Calculated properties

fluorinated monoclinic HfO2(-111) surface (18.3 F/nm²), O atom (bonded to H and O, and to Hf of the surface; donating an H bond to F) of intact adsorbed H2O2, surface coverage 0.76 nm⁻² by r2SCAN on r2SCAN+rVV10 geometries (remark: the surface is metastable, as it has a lower form; a bond of the surface opens) => ground-state partial charge on O from Bader analysis -0.70 e